Q: What does detailed balance with unit sticking on RPBE//rev-vdW-DF2 give for CO(ads) on Rh(111) (remark: the same calculation in rev-vdW-DF2 missed its lab check on binding energies)?
A: The log10 of the desorption rate constant in s⁻¹ at 200 °C is -0.2, the log10 of the desorption rate constant in s⁻¹ at 300 °C is 2.6 and the log10 of the desorption rate constant in s⁻¹ at 400 °C is 4.6.

Task: estimate the detailed balance with unit sticking on r2SCAN+rVV10//rev-vdW-DF2 result for SiH2Br2 adsorbed on Mo(111) (remark: the same calculation in rev-vdW-DF2 missed its lab check on binding energies; some starts fell apart, so it may be short-lived).
Answer: log10 of the desorption rate constant in s⁻¹ at 200 °C 5.8, log10 of the desorption rate constant in s⁻¹ at 300 °C 7.5 and log10 of the desorption rate constant in s⁻¹ at 400 °C 8.7